Computed values

Nb1 Ti2 Zn6 [P6/mmm, hexagonal]
functional: r2SCAN
E_f: -0.18 eV per atom